Computed values

compound & case & method & remark & solute binding energy relative to a substitutional site in bulk NiAl, negative if bound [eV] \\
\hline
Cl substituting for Al at the Σ9 (221)[1-10] symmetric tilt grain boundary in CsCl-type NiAl & substituting on the most open Al site, one solute atom per 0.74 nm² & r2SCAN & not checked against measurements & -1.73 \\